Calculated properties

At the rev-vdW-DF2//r²SCAN+rVV10 level, the ligand transfer F* + Al(CH3)3 → CH3* + AlF(CH3)2, which hands CH3 to a top In atom (originally bonded to 3 O and 3 F; already with 1 CH3 in place of as many F) on fluorinated bixbyite In2O3(111), F areal density 3.4 × 10¹⁴ cm⁻² (1.78 nm^2 surface supercell) (remark: r2SCAN+rVV10 missed its lab check on barriers; a higher saddle may lie on the way; other bonds change too; the barrier may be largely the molecule's release from another site) shows a saddle-point energy relative to the separated reactants of -0.14 eV and a reverse reaction barrier with the products still adsorbed of 2.24 eV.
According to RPBE//r²SCAN+rVV10, the etch step (*O)2SiF2 + Cl(g) → (*O)SiClF2 + *O• (Cl• breaking the Si-O back bond, from the Si side) on (0001) surface of α-quartz SiO2 with 9.7 F per nm² (1.44 nm^2 surface supercell) (remark: r2SCAN+rVV10 missed its lab check on barriers; semilocal DFT tends to lower or remove radicals' barriers; without the halogen atom's spin-orbit coupling) has a saddle-point energy relative to the separated reactants of 1.37 eV.